Calculated properties

Within DFT-r2SCAN, Au₆InLi (P6̄m2) is found to have an ω_p of 6.79 eV, a root-mean-square Fermi velocity of 10.8 ×10⁵ m/s, a ρ_0 × λ of 12.1 ×10⁻¹⁶ Ω m², a lowest free-carrier plasma energy of 6.41 eV, a Drude plasma energy (maximum over directions) of 7.50 eV and a figure of merit ρλ along the optimal transport axis of 10.6 ×10⁻¹⁶ Ω m².
C4H12AgNSe5 (Cc) was studied in r²SCAN+rVV10, where its VB1–VB2 splitting equals 0.31 eV.
Within DFT-r2SCAN, Au₄GaMgSc₂ (R3̄m) is found to have an electronic density of states at the Fermi level N(E_F) of 0.40 per eV per atom.
Within DFT-r2SCAN, BaCu₂Ga₂ (C2/c) is found to have an electronic density of states at the Fermi level N(E_F) of 0.30 per eV per atom.
Ba₂Mn₃O₁₈Se₆ (P2₁/c) was studied in DFT-HSE06, where its calculated smallest direct gap equals 2.34 eV.
Within DFT-r2SCAN, BaBi6O4(PO4)4 (P-1) is found to have a phosphorus 3p occupation number per atom of 1.0, a normalized first moment of the occupied P 3p projected density of states about the VBM of -4.88 eV, an oxygen 2p occupation number per atom of 5.0 and a normalized first moment of the occupied O 2p projected density of states about the VBM of -2.57 eV.
Within r²SCAN+U, La₂MgO₆V (P2₁/c) is found to have an effective mass of holes at 25° to the bc-plane normal of 7.8 m_0, a hole effective mass along b of 8.3 m_0 and a hole effective mass along a direction 5° from [101̄] of 31 m_0.
Within DFT-r2SCAN, ZnMnN (Cm) is found to have a magnitude of C_Q(Mn) of 24.8 MHz, a max. NQR freq. (Mn) of 7.26 MHz, a V_zz(N) of -0.71 ×10²¹ V/m², a nitrogen electric field gradient (EFG) asymmetry parameter of 0.27, a magnitude of C_Q(N) of 0.349 MHz and a max. NQR freq. (N) of 0.285 MHz.